| crystal | case | functional | remark | pseudocubic lattice parameter, shortest axis [Å] | pseudocubic lattice parameter b$_{pc}$, with a$_{pc}$ ≤ b$_{pc}$ ≤ c$_{pc}$ [Å] | longest pseudocubic lattice parameter [Å] |
|---|---|---|---|---|---|---|
| Hf$_{0.5}$Zr$_{0.5}$O$_2$:Ge (6.25 cat%) in the monoclinic P21/c phase | coherent with the (111) plane of the polar phase at +3% biaxial strain, in its own most stable orientation, one SQS supercell (Hf$_{15}$Zr$_{15}$Ge$_2$O$_{64}$) | r²SCAN+rVV10 | not checked against measurements | 4.975 | 5.171 | 5.304 |